Computed values

LDA on r2SCAN+rVV10 geometries predicts that an unsupported 6-cation-layer ZrO₂ (101) slab cleaved from the tetragonal P42/nmc phase (indexed on a 3.6 × 3.6 × 5.2 Å cell, bare, doped with 1 Al for Zr and 1 F for O per 45 Å² cell, dopants in the second cation layer) (remark: not checked against measurements) has a solution energy per Al, taking up corundum and HF and giving off monoclinic ZrO₂ and H₂O of 0.102 eV per Al and a vacuum-level step change ΔΔE_vac (doped minus undoped, dopant side minus opposite side) of -0.04 eV.

ωB97X-D3(BJ) gives the gas-phase protolysis Ni(CH2CHCH2)Cp + HBr → Ni(CH2CHCH2)Br + CpH a S(products) − S(reactants) at 298 K and 1 bar of 43.7 J/(mol K) and a zero-point vibrational energy contribution to the heat of reaction of 9.1 kJ/mol.

rev-vdW-DF2 predicts that atomic H adsorbed on Mo(321) precovered with 1.2 C6H6 per nm² (1.67 nm² cell) has a d_min(H–Mo), adsorbate H to surface Mo of 1.90 Å.

DFT-r2SCAN gives a Zn atom (bonded to 4 O; 2.45 Å from the defect) at interstitial H (charge +1; as a hydroxyl; nearest metals Zn at 2.4 Å, Zn at 2.4 Å, Zn at 2.4 Å, Zn at 2.6 Å and In at 2.7 Å) in amorphous InGaZnO_x (In/Ga/Zn molar ratio 1/1/4) (remark: such values missed their lab check; a learned potential made the glass; includes a lasting rearrangement of the glass) a ⁶⁷Zn NQCC (C_Q) of 16.4 MHz and an EFG asymmetry parameter η of 0.59.

DFT-r2SCAN predicts that an O atom (bonded to 1 In, 1 Ga and 1 Zn; 2.91 Å from the defect) at an O vacancy holding one H (charge -1; as H on metal; the missing O was bonded to 4 Zn; nearest metals Zn at 1.8 Å, Zn at 1.9 Å, Zn at 2.1 Å, Zn at 2.1 Å and Ga at 3.5 Å) in amorphous In-Ga-Zn oxide (In:Ga:Zn = 5:1:6) (remark: such values missed their lab check; a learned potential made the glass; it may ionize in a larger cell; metals trap two of the electrons, and in HSE06 such forms are almost never as stable as charge +1) has a ¹⁷O C_Q of 5.54 MHz and an EFG asymmetry parameter η of 0.18.

DFT-HSE06 predicts that Tc on Ga's site in beta-Ga2O3 (space group C2/m) (charge +2, spin 1, on the Ga site with 6 O at a mean 2.00 Å, about C1 symmetry, nucleus: Ga with 6 O at 1.91 to 2.16 Å, 3.14 Å from the atom with the most spin) (remark: the isotropic part lacks core polarization) has a principal value of A(⁶⁹Ga) closest to zero of 40.3 MHz, a gallium-69 hyperfine parameter along the principal axis of second-strongest coupling of 40.6 MHz and a principal value of A(⁶⁹Ga) with the greatest magnitude of 46.1 MHz.

r2SCAN ΔSCF on HSE06 geometries predicts that a Ga atom (bonded to 4 O at 1.81 to 1.96 Å; 2.9 Å from the defect's centre; 0.1 Å into the amorphous InGaZn4O7 from the interface) at an O vacancy with added F (charge +1; 0.3 Å into the amorphous Al2O3 from the interface) in a stack of amorphous InGaZn₄O₇ capped with amorphous Al₂O₃ (remark: atoms' shifts narrowly missed their lab check; one small model of the interface) has a Ga 2p core-electron binding energy shift (ΔCEBE), zeroed at the interior average of the amorphous InGaZn₄O₇ film without the defect of 1.42 eV.

DFT-r2SCAN gives an In atom (bonded to 6 O; 3.99 Å from the defect) at interstitial H (charge -1; as H on metal; nearest metals Zn at 1.6 Å, Zn at 1.7 Å, Ga at 2.5 Å, Zn at 2.5 Å and Ga at 3.0 Å) in amorphous InGaZnO_x (In/Ga/Zn molar ratio 2/1/3) (remark: such values missed their lab check, which had only other elements; a learned potential made the glass; usually not the lowest form at this charge) a ¹¹⁵In NQCC (C_Q) of -196 MHz and an EFG asymmetry parameter η of 0.36.

PBEsol on HSE06 geometries gives the point defect Zn_Sn in rutile O₂Sn (space group P4₂/mnm, tetragonal) (charge -1, spin 1/2, about Cs symmetry, nucleus: Sn with 6 O at 2.06 to 2.07 Å, 3.72 Å from the atom with the most spin) (remark: the isotropic part lacks core polarization) an isotropic ¹¹⁹Sn hyperfine coupling constant A_iso of 18.4 MHz and an anisotropic part (A∥ − a)/2 of the ¹¹⁹Sn hyperfine interaction of -0.28 MHz.

ωB97M-V//r2SCAN+rVV10 gives Hf(NMe2)4 adsorbed on hydroxylated monoclinic ZrO2(001), with 7.5 bridging OH per nm² (coverage 0.93 per nm², intact) (remark: not checked against measurements; at best metastable, as a reacted form is lower in r2SCAN+rVV10) a ΔE_ads (negative means binding) of -2.63 eV.

TASK on r2SCAN geometries gives silicon-doped In₂O₃ (Ia-3) containing 4.8×10²⁰ cm⁻³ of substitutional Si_In (1.56% of that sublattice) (periodic array of neutral dopants, site beside 6 O, at the undoped r2SCAN lattice, site symmetry -3, no spin-orbit coupling) (remark: not checked against measurements; another form is close in energy, and other methods may prefer it) an EF relative to the CB edge (undoped host, equal number of excess electrons, jellium countercharge) of 0.761 eV.

DFT-HSE06 predicts that the point defect Ag_Si in 4H-CSi (4H polytype, charge 0, spin 3/2, on the hexagonal site of Si, about C3v symmetry, nucleus: Si with 4 C at 1.85 to 1.88 Å, 3.12 Å from the atom with the most spin, mean of 3 alike) (remark: the isotropic part lacks core polarization) has a ²⁹Si isotropic hf coupling (Axx + Ayy + Azz)/3 of 5.00 MHz and an anisotropic ²⁹Si hyperfine constant b (A∥ = a + 2b) of -0.18 MHz.

LAK ΔSCF on r2SCAN geometries predicts that an added N atom (bonded to 3 Ti at 2.08 to 2.12 Å and 1 Zr at 2.10 Å; 1.3 Å outside the electrode's outer plane that the polarization points away from) at N on O's site (1.3 Å outside the electrode's outer plane that the polarization points away from) in a stack of orthorhombic Hf0.5Zr0.5O2 between TiN(111) electrodes with 5.6 more O per nm² (remark: atoms' shifts narrowly missed their lab check; one small model of the interface; the oxide has a head-to-head domain wall) has a N 1s BE (vs. EF, calibrated to one measured line) of 396.60 eV and a N 1s XPS chemical shift from the mean line of the electrode interior in the defect-free stack of -0.30 eV.

DD-PBE0 on HSE06 geometries gives the point defect Ta_Al in alpha-Al₂O₃ (charge +1, spin 1/2, about C1 symmetry, nucleus: Ta with 6 O at 1.91 to 2.09 Å, part of the defect and with the most spin) (remark: transition-metal guests' couplings missed their lab check; the orbital term is left out, and may be large; the isotropic part lacks core polarization) an A_dip(¹⁸¹Ta) (A∥ = A_iso + 2A_dip) of -86.7 MHz.

BEEF-vdW on rev-vdW-DF2 geometries gives an ordered monolayer of the phosphonic acid C11H23O3P (R-PO(OH)2 → RPO3H* + H*, R = undec-10-enyl, H* on a surface anion) on (001) face of bare monoclinic WO₃ (3.69 molecules per nm², 2 per cell) (remark: not checked against measurements; protons moved, so the layer isn't quite the equation's product) an energy change per molecule on reaction of the gas with the uncoated surface (negative if energy is released) of -2.02 eV.

r2SCAN+rVV10 gives the reaction Ba(CH3)* + F* + Al(CH3)3(g) → Ba(CH3)2* + AlF(CH3)2(g) at a top Ba atom (originally bonded to 7 F) on BaF2(111) (1.48 nm² cell) (remark: not checked against measurements) a ΔE_uptake of the ligand of 1.02 eV.

HSE06 on r2SCAN geometries predicts that an O atom (bonded to 1 Ga and 2 Zn; 3.41 Å from the defect) at an O vacancy holding one H (charge +1; as H on metal; the missing O was bonded to 1 Ga and 3 Zn; nearest metals Ga at 1.7 Å, Zn at 2.2 Å, Zn at 2.3 Å, Zn at 2.6 Å and Zn at 3.4 Å) in a-GaZnO (Ga:Zn = 1:2) (remark: such values missed their lab check; a learned potential made the glass) has a ¹⁷O C_Q of 4.95 MHz.

rev-vdW-DF2 gives SiH₂I at Si-terminated MoSi₂(112) (tetragonal polymorph) precovered by 4.0 N(CH₃)₂ per nm² (1.24 nm² cell) (remark: this method missed its lab check on clean surfaces) a reaction energy to form it from the gases SiH₄, HI and H₂ of -1.19 eV and an E_ads − E_ads(clean surface), positive if weaker of 0.52 eV.

DFT-r2SCAN gives an In atom (bonded to 6 O; 2.67 Å from the defect) at an O vacancy holding one H (charge +1; as H on metal; the missing O was bonded to 3 In and 1 Ga; nearest metals In at 2.5 Å, In at 2.5 Å, In at 2.7 Å, Ga at 2.7 Å and In at 3.0 Å) in a-InGaO (In:Ga = 1:1) (remark: not checked against measurements; a learned potential made the glass; includes a lasting rearrangement of the glass; without the cell's charged background, about 0.2 eV higher per unit of positive charge; with the core hole its sign may differ) an initial-state ΔBE(In 1s) vs. the In mean in the defect-free film of 0.28 eV and an initial-state contribution to the In 1s binding energy shift, referenced to the same atom with no defect present of 0.18 eV.

DFT-HSE06 gives a Ge•(Si₂Ge) dangling bond near the relaxed Si₀.₂₅Ge₀.₇₅(001)/SiO₂ boundary (0.9 Å into the Si0.25Ge0.75 from interface 1, total charge 0, reaction: Ge-H + H′2 → Ge-H′ + HH′) (remark: one path at one site in one model; the products have a lower arrangement; this method missed its lab check) an energy of the reaction end point, taking the isolated charge-neutral passivated site plus H₂(g) as zero of 0.75 eV.

r2SCAN+rVV10 predicts that OH adsorption on AlN(0001) with F coverage of three quarters relative to the top Al atoms (coverage 1.00 per nm², intact) (remark: the slab has an unscreened polarization field; a bond of the surface opens) has a q_ads (Bader, net) of -0.86 e, a ΔE_vac on adsorption of -0.47 eV and an absolute Hirshfeld spin moment of the adsorbate of 0.00 μ_B.

DFT-HSE06 predicts that Liᵢ-Al_Si in alpha-quartz O₂Si (charge -1, spin 1/2, about C1 symmetry, nucleus: Si with 4 O at 1.65 to 1.73 Å, with the most spin) (remark: this charge is never the stable one; the isotropic part lacks core polarization) has a ²⁹Si isotropic hf coupling (Axx + Ayy + Azz)/3 of -387 MHz and an anisotropic ²⁹Si hyperfine constant b (A∥ = a + 2b) of -23.3 MHz.

DFT-HSE06 predicts that the point defect Taᵢ in cubic ordered Mg₀.₇₅Cd₀.₂₅Te (space group P4̄3m, cubic) (an ordered alloy) (remark: a lower state may be missing; spin-orbit coupling matters here, and is left out; less sure for a partly filled d or f shell; the host's gap may be too narrow; this method missed its lab check) has a (+2/+1) CTL above the VBM of 1.84 eV and a (+2/+1) CTL below the CBM of 0.92 eV.

ωB97M-V//ωB97X-D3(BJ) predicts that the ligand-exchange pathway from InHCl₂ + SiH₄ to InH₂Cl + SiH₃Cl in the gas phase has an Eckart κ(T) for the highest transition state at T = 100 °C of 1.1, an Eckart κ(T) for the highest transition state at T = 200 °C of 1.1, an Eckart κ(T) for the highest transition state at T = 300 °C of 1 and an Eckart κ(T) for the highest transition state at T = 400 °C of 1.

LAK on r2SCAN geometries gives GaSb (F-43m) with Te on 1.56% of the Sb sites (2.7×10²⁰ cm⁻³) (periodic array of neutral dopants, at the undoped r2SCAN+rVV10 lattice, no spin-orbit coupling) (remark: the same calculation in HSE06 missed its lab check) a calculated band-gap change ΔEg for jellium electron doping of the pure host to the same carrier concentration of -0.003 eV.

r2SCAN-D4//ωB97X-D3(BJ) predicts that the formation of Nb(CH₃)₃Cl and CH₃Cl from Nb(CH₃)₃Cl₂ and CH₃ via gas-phase abstraction (remark: the same calculation in ωB97M-V missed its lab check on transition metals' reaction enthalpies) has an enthalpy change of the reaction at 298 K of 56.0 kJ/mol.

HSE06 on r2SCAN geometries predicts that a Zn atom (bonded to 3 O; to 4 O without the defect; 2.70 Å from the defect) at an O vacancy (charge +2; the missing O was bonded to 2 Ga and 2 Zn; nearest metals Ga at 2.2 Å, Zn at 2.4 Å, Ga at 2.4 Å, Zn at 2.7 Å and Zn at 2.8 Å) in amorphous Ga-Zn oxide (Ga:Zn = 2:1) (remark: such values missed their lab check; a learned potential made the glass) has a ⁶⁷Zn NQCC (C_Q) of 55.1 MHz.

DFT-r2SCAN gives tetragonal Al₃Nb (space group I4/mmm, tetragonal) (D022 structure, in shear on (110) along [1-10], other stresses relaxed) a d(Nb–Al) of the most stretched bond at shear strain γ = 0% of 2.875 Å, a d(Nb–Al) of the most stretched bond at shear strain γ = 1.4% of 2.885 Å, a d(Nb–Al) of the most stretched bond at shear strain γ = 3.5% of 2.901 Å, a d(Nb–Al) of the most stretched bond at shear strain γ = 7% of 2.930 Å, a d(Nb–Al) of the most stretched bond at shear strain γ = 10.5% of 2.962 Å and a d(Nb–Al) of the most stretched bond at shear strain γ = 14% of 2.996 Å.

PBEsol on HSE06 geometries predicts that Ti_Hf-Al_Zr in ordered Hf₀.₅Zr₀.₅O₂ (space group Pc, monoclinic) (polar orthorhombic phase, Hf and Zr in alternate (001) planes, charge -2, spin 1/2, about C1 symmetry) has a summed spin population Σρ(Al) of 0.00 electrons, a summed spin population Σρ(Hf) of 0.03 electrons, a summed spin population Σρ(O) of 0.11 electrons, a summed spin population Σρ(Ti) of 0.79 electrons and a summed spin population Σρ(Zr) of 0.07 electrons.

LAK with a full core hole on r2SCAN geometries predicts that an O atom (neighbours Zn at 1.92 Å (which has 4 O), Zn at 1.93 Å (4 O), In at 2.05 Å (6 O)) in amorphous InGaZnO_x (In/Ga/Zn molar ratio 1/3/2) (defect-free, quenched sample 6, 1 eV broadening, energy scale calibrated to ZnO's measured peak) (remark: not checked against measurements; a learned potential made the glass) has an O K-edge XAS peak cross-section (1st of 3 peaks) of 0.97 Mb, an oxygen K-edge photoabsorption cross section at peak 2 of 3 of 0.67 Mb and an O K-edge XANES peak cross-section (peak 3 of 3) of 0.56 Mb.

r2SCAN+rVV10 on r2SCAN geometries predicts that an additional potassium atom in the amorphous HfSiO₄ matrix (charge +1, mean over cells) (remark: not checked against measurements; a learned potential made the glass; a lower path may be missing) has a diffusion barrier for 10 Å of travel starting at the global-minimum site of 2.74 eV.

DD-RSH-CAM predicts that Pd on As's site in monoclinic As2Se3 (space group P21/c) (on the 4e site with 3 Se neighbours at a mean 2.42 Å) has a ZPL (e⁻ capture at q = 0) of 1.13 eV, an E_rel (e⁻ capture at q = 0) of 0.32 eV, a mean phonon energy ħω for electron capture at q = 0 of 18 meV, a lower-bound Huang-Rhys factor for capture of an electron by the defect with charge 0 of 17.9, a configuration-coordinate crossing-point barrier for electron capture by the 0 charge state of 0.50 eV and a peak emission energy Eem for electron capture at charge 0 (if radiative) of 0.81 eV.